{"formula": "rhombohedral CuO2Tl", "sg": "R-3m, rhombohedral", "xc": "PET-OMat-S (machine-learned potential)", "remark": "without LO-TO splitting", "highest Γ-point phonon frequency [cm⁻¹]": 596}
{"formula": "trigonal As2B3Sb", "sg": "P3m1, trigonal", "case": "(10-10) biaxial strain, ε = -1.5%", "xc": "evGW0@r²SCAN", "calculated E_g [eV]": 1.16}
{"formula": "tetragonal Te2Ti3", "sg": "I4/mmm, tetragonal", "xc": "r²SCAN+D3(BJ)", "volume [Å3/atom]": 21.5}
{"formula": "Ga5NAs4", "sg": "Imm2", "xc": "PET-OMat-S (machine-learned potential)", "volume [Å3/atom]": 20.9}
{"formula": "tetragonal MgRhY2", "sg": "P4/mmm, tetragonal", "xc": "HSE06", "volume [Å3/atom]": 23.8}
{"formula": "SnCd3SSe3", "sg": "R3m", "case": "at 1 GPa", "xc": "PBEsol", "calculated E_g [eV]": 0.00}
{"formula": "tetragonal S2SeZn3", "sg": "P-4m2, tetragonal", "xc": "PET-OMat-S (machine-learned potential)", "volume [Å3/atom]": 21.3}
{"formula": "monoclinic As2Bi6La3Sb", "sg": "C2/m, monoclinic", "case": "(010) biaxial strain, ε = +1%", "xc": "r2SCAN", "maximum distance from As to its first-shell neighbors [Å]": 3.650, "out-of-plane strain normal to (010) [%]": -0.576}